Calculated properties

formula	space group	theory	computed E$_{g}$ [eV]
CISb	Pmmn	DD-r2SCANH	3.11
Zr$_{4}$SnS$_{10}$	C2/m, No. 12	revPBE0	2.26